Simulation summary

## tantalum vanadium silicide Ta<sub>2</sub>V<sub>3</sub>Si in P6<sub>3</sub>/mmc, #194
DFT-r2SCAN results
specific surface energy of the easiest face in its most favourable termination: 2.40 J m-2
work function of the most stable termination of the lowest-energy surface: 4.74 eV

## zirconium palladium silicide ZrPdSi in Pnma, #62
DFT-r2SCAN results
specific surface energy of the easiest face in its most favourable termination: 1.84 J m-2

## Hf6ON in R-3
DFT-r2SCAN results
specific surface energy of the easiest face in its most favourable termination: 1.59 J m-2
work function of the most stable termination of the lowest-energy surface: 3.87 eV

## Sc2BiTe in Pbcm
DFT-r2SCAN results
specific surface energy of the easiest face in its most favourable termination: 0.75 J m-2
work function of the most stable termination of the lowest-energy surface: 4.15 eV

## Sc<sub>2</sub>ZrOs<sub>2</sub>Cd intermetallic in P4/mmm, #123
DFT-r2SCAN results
specific surface energy of the easiest face in its most favourable termination: 0.96 J m-2
work function of the most stable termination of the lowest-energy surface: 3.07 eV

## lanthanum yttrium oxide La<sub>2</sub>YO<sub>3</sub> in P-3m1, #164
r2SCAN+rVV10 results
specific surface energy of the easiest face in its most favourable termination: 1.10 J m-2
work function of the most stable termination of the lowest-energy surface: 2.67 eV

## zirconium gallium carbide Zr<sub>3</sub>GaC<sub>2</sub> in P6<sub>3</sub>/mmc, #194
DFT-r2SCAN results
specific surface energy of the easiest face in its most favourable termination: 1.98 J m-2
work function of the most stable termination of the lowest-energy surface: 4.50 eV

## Sc<sub>4</sub>Rh<sub>3</sub>Cu intermetallic in Im-3m, #229
DFT-r2SCAN results
specific surface energy of the easiest face in its most favourable termination: 1.38 J m-2

## ZrNiIr intermetallic in Imma, #74
DFT-r2SCAN results
specific surface energy of the easiest face in its most favourable termination: 2.16 J m-2

## FeZn<sub>2</sub> intermetallic in Cmcm, #63
DFT-r2SCAN results
specific surface energy of the easiest face in its most favourable termination: 0.79 J m-2
work function of the most stable termination of the lowest-energy surface: 4.18 eV

## NbCuAl in Amm2
DFT-r2SCAN results
specific surface energy of the easiest face in its most favourable termination: 1.80 J m-2
work function of the most stable termination of the lowest-energy surface: 4.15 eV

## ScHfSn intermetallic in P4/nmm, #129
DFT-r2SCAN results
specific surface energy of the easiest face in its most favourable termination: 0.79 J m-2
work function of the most stable termination of the lowest-energy surface: 3.55 eV

## Ba<sub>4</sub>Rh intermetallic in Cmmm, #65
r2SCAN+rVV10 results
specific surface energy of the easiest face in its most favourable termination: 0.30 J m-2
work function of the most stable termination of the lowest-energy surface: 2.43 eV

## hafnium antimonide HfSb in Cmcm, #63
DFT-r2SCAN results
specific surface energy of the easiest face in its most favourable termination: 0.86 J m-2

## manganese indium nitride Mn<sub>7</sub>InN<sub>2</sub> in P4/mmm, #123
DFT-r2SCAN results
specific surface energy of the easiest face in its most favourable termination: 1.10 J m-2

## Sc<sub>6</sub>Co<sub>5</sub> intermetallic in I4/mmm, #139
DFT-r2SCAN results
specific surface energy of the easiest face in its most favourable termination: 0.84 J m-2
work function of the most stable termination of the lowest-energy surface: 3.36 eV

## Ti<sub>8</sub>C<sub>4</sub>O<sub>3</sub> in C2/m, #12
DFT-r2SCAN results
specific surface energy of the easiest face in its most favourable termination: 1.63 J m-2

## V4SiC2 in Cmcm
DFT-r2SCAN results
specific surface energy of the easiest face in its most favourable termination: 2.00 J m-2
work function of the most stable termination of the lowest-energy surface: 4.47 eV

## Sc<sub>2</sub>SbSe in Pnma, #62
DFT-r2SCAN results
specific surface energy of the easiest face in its most favourable termination: 0.81 J m-2

## Sc4Pd2In5 in P2/m
DFT-r2SCAN results
specific surface energy of the easiest face in its most favourable termination: 0.91 J m-2

## Th3GeTe2 in Fddd
r2SCAN+rVV10 results
specific surface energy of the easiest face in its most favourable termination: 0.83 J m-2
work function of the most stable termination of the lowest-energy surface: 3.32 eV

## yttrium iron silicide YFeSi in P4/nmm, #129
r2SCAN+rVV10 results
specific surface energy of the easiest face in its most favourable termination: 0.99 J m-2
work function of the most stable termination of the lowest-energy surface: 2.95 eV

## Ce<sub>2</sub>NBr in P6<sub>3</sub>/mmc, #194
DFT-r2SCAN results
specific surface energy of the easiest face in its most favourable termination: 0.37 J m-2
work function of the most stable termination of the lowest-energy surface: 4.68 eV

## PbNb6Te8 in P-3
r2SCAN+rVV10 results
specific surface energy of the easiest face in its most favourable termination: 0.34 J m-2
work function of the most stable termination of the lowest-energy surface: 4.71 eV

## Sc6Se5 in C2/m
DFT-r2SCAN results
specific surface energy of the easiest face in its most favourable termination: 0.46 J m-2
work function of the most stable termination of the lowest-energy surface: 3.13 eV

## Y<sub>6</sub>CN<sub>2</sub> in C2/m, #12
r2SCAN+rVV10 results
specific surface energy of the easiest face in its most favourable termination: 1.08 J m-2
work function of the most stable termination of the lowest-energy surface: 3.74 eV

## BiNb3Te3 in P63/m
r2SCAN+rVV10 results
specific surface energy of the easiest face in its most favourable termination: 0.46 J m-2
work function of the most stable termination of the lowest-energy surface: 4.79 eV

## Ca2Pd3Ge in R-3m
r2SCAN+rVV10 results
specific surface energy of the easiest face in its most favourable termination: 0.99 J m-2
work function of the most stable termination of the lowest-energy surface: 2.93 eV

## scandium rhodium silicide ScRhSi<sub>2</sub> in Pnma, #62
r2SCAN+rVV10 results
specific surface energy of the easiest face in its most favourable termination: 1.80 J m-2

## AgPb4 in Ccce
DFT-r2SCAN results
specific surface energy of the easiest face in its most favourable termination: 0.25 J m-2
work function of the most stable termination of the lowest-energy surface: 3.75 eV

## LaNi intermetallic in Cmcm, #63
DFT-r2SCAN results
specific surface energy of the easiest face in its most favourable termination: 0.59 J m-2
work function of the most stable termination of the lowest-energy surface: 2.32 eV

## lautite (CuAsS) in Pnma
DFT-r2SCAN results
specific surface energy of the easiest face in its most favourable termination: 0.41 J m-2
work function of the most stable termination of the lowest-energy surface: 4.90 eV